Calculated properties

r2SCAN predicts that monoclinic Ba8Ir2Au (C2/m) has a mean Bader charge (Ba) of 0.73 e, a mean Bader charge (Ir) of -2.05 e and a mean Bader charge (Au) of -1.70 e.
r2SCAN+rVV10 predicts that monoclinic C13H9CoN5O5 (C2/c) has a mean Bader charge (Co) of 1.43 e, a mean Bader charge (C) of 0.47 e, a mean Bader charge (O) of -0.86 e, a mean Bader charge (N) of -0.89 e and a mean Bader charge (H) of 0.13 e.
r2SCAN+rVV10 predicts that monoclinic C3HF6KO4S2 (C2/c) has a mean Bader charge (K) of 0.91 e, a mean Bader charge (H) of 0.17 e, a mean Bader charge (C) of 1.03 e, a mean Bader charge (O) of -1.39 e, a mean Bader charge (S) of 2.69 e and a mean Bader charge (F) of -0.67 e.
r2SCAN+rVV10 gives orthorhombic TlBi2CuS4 (Cmcm) a mean Bader charge (Tl) of 0.66 e, a mean Bader charge (Bi) of 1.37 e, a mean Bader charge (Cu) of 0.49 e and a mean Bader charge (S) of -0.97 e.
r2SCAN gives In3Ga2Sn3 (P-1) a mean Bader charge (In) of 0.15 e, a mean Bader charge (Ga) of -0.06 e and a mean Bader charge (Sn) of -0.11 e.
r2SCAN predicts that hexagonal LaTiGe3 (P63/mmc) has a mean Bader charge (La) of 1.53 e, a mean Bader charge (Ti) of 1.21 e and a mean Bader charge (Ge) of -0.91 e.
r2SCAN predicts that monoclinic La2Ni2Zn (C2/c) has a mean Bader charge (La) of 1.15 e, a mean Bader charge (Ni) of -0.87 e and a mean Bader charge (Zn) of -0.55 e.
r2SCAN+rVV10 gives triclinic C14H12BrN5O2 (P-1) a mean Bader charge (C) of 0.48 e, a mean Bader charge (H) of 0.24 e, a mean Bader charge (O) of -1.23 e, a mean Bader charge (N) of -1.27 e and a mean Bader charge (Br) of -0.75 e.